DFT results

ordered Sn0.1Ge0.9 [Imm2], uniaxial strain ∥ [100]: +2.25%
functional: CHGNet 0.3.0 (machine-learned potential)
energy relative to the unstrained cell: 0.640 meV/atom
uniaxial stress, positive in tension: 0.349 GPa